DFT results

We ran DFT-HSE06 on tetragonal (P42/nmc) ZrO2 with Al on 12.5% of the cation sites and Mo on 6.25% of the cation sites (stress-free, one quasi-random Zr26Al4Mo2O64 cell) (remark: the same calculation in r2SCAN+rVV10 missed its lab check; the tetragonal cell is distorted, and is tetragonal only on average) and found that its orientationally averaged static dielectric constant, clamped cell is 29.4, its lowest principal static dielectric constant at constant strain is 18.9, its intermediate principal component of the static permittivity tensor (clamped) is 30.6 and its largest principal static ε_r at constant strain is 38.8.
We ran DFT-r2SCAN on B substituting for Al at an intrinsic stacking fault (ISF) on (111) in AlAs (aluminum arsenide) [No. 216] (in the q = 0 charge state) (remark: not checked against measurements) and found that its segregation energy at the site closest to the fault plane (negative = bound) is 0.033 eV, its segregation energy at the lowest-energy site near the fault (negative = bound) is -0.009 eV and its change in fault energy per 1% of sites, estimated for a dilute random solid solution is 0.1 mJ/m².
When COOH adsorbed on Mo/Si-terminated tetragonal MoSi2(110) is calculated with rev-vdW-DF2, the net atoms-in-molecules (AIM) charge of the adsorbate is -0.82 e, the work function change upon adsorption at one adsorbate per 1.25 nm² is 0.16 eV and the harmonic ν_max of the adsorbate is 3621 cm-1.
We ran DFT-PBEsol on aluminum- and fluorine-doped TiO2 anatase (1 Al in place of titanium and 1 F in place of oxygen in 8 formula units) (stress-free Cm structure, most stable atomic arrangement found) (remark: not checked against measurements) and found that its wavenumber of the lowest-lying optic mode at the Brillouin-zone centre (24-atom cell, no LO–TO splitting) is 69 cm-1 and its maximum optical phonon frequency at Γ (24-atom cell, LO–TO splitting neglected) is 834 cm-1.